{"compound": "hexagonal WRh3", "space_group": "#194", "system": "magnesium-on-tungsten substitution (Mg_W), 1-in-6 replacement", "method": "HISS", "density of states within about 0.4 eV of the Fermi energy [states/eV per atom]": 0.466}
{"compound": "trigonal TiIrP", "space_group": "#157", "system": "sulfur-on-phosphorus substitution (S_P) (9-fold site), 1-in-9 replacement", "method": "DFT (PBEsol)", "substitutional energy [eV]": 0.88}
{"compound": "hexagonal TiO", "space_group": "#189", "system": "niobium-on-titanium substitution (Nb_Ti) (3-fold site), 1-in-18 replacement", "method": "DFT (r2SCAN)", "substitutional energy [eV]": 1.73}
{"compound": "tetragonal Ba2V2O5", "space_group": "#123", "system": "neutral vanadium-site vacancy (v_V), 36 atoms per supercell", "method": "hybrid DFT (HSE06)", "density of states within about 0.4 eV of the Fermi energy [states/eV per atom]": 0.060, "near-EF spin polarization [%]": 79.41, "total magnetization of the cell [μ_B]": 11, "maximum spin magnetic moment on a single atom [μ_B]": 1.655}
{"compound": "orthorhombic MgSc2In", "space_group": "#47", "system": "(110)-oriented surface, thickness t = 10.3 Å", "method": "DFT (PBEsol)", "electron work function [eV]": 3.88}
{"compound": "Li2ZnSiSeSTe2", "space_group": "P1", "method": "DFT (PBEsol)", "remark": "doubtful", "harmonic mean of the directional hole effective masses [mₑ]": 0.818}
{"compound": "monoclinic Au4Sn2Bi3", "space_group": "#12", "system": "(110)-oriented surface, thickness t = 7.9 Å", "method": "optB88-vdW", "electron work function [eV]": 4.52}
{"compound": "orthorhombic BiVO4", "space_group": "#60", "system": "(010)-oriented surface, thickness t = 11.9 Å", "method": "hybrid DFT (HSE06)", "valence band maximum below the vacuum level [eV]": 8.37}